First-principles data

According to DFT-HSE06, the (11-20) surface of YAgOSe (R-3m, #166) (thickness t = 3.9 Å) has a theoretical minimum vertical band gap of 2.380 eV. At the DFT-r2SCAN level, In3Ga2AsSb4 (Cm) (remark: doubtful: the gap is so narrow that the bands may be crossed or inverted) shows a theoretical minimum vertical band gap of 0.017 eV.